Computed values

La2Ni3Pd2Au2 [Fmm2]; HSE06; near-Fermi-level density of states (DOS, window half-width ≈ 0.4 eV): 0.325 states/eV per atom
α-YSF [P4/nmm], (100) surface, 3.7 Å film; r²SCAN+D3(BJ)+SOC (remark: doubtful: it includes the strain energy of another functional's geometry); surface formation energy: 0.68 J/m^2
K2NaBi [P6_3/mmc]; PET-OMAD-S (machine-learned potential); ΔEf: -0.41 eV per atom
L12 PtNi3 [Pm-3m], Sb substituting for Pt, 1 in 8; PBEsol; cell parameter a: 3.608 Å; avg. dopant–NN distance (12 neighbors): 2.577 Å; ΔV/V (per-atom volumes): 0.740 %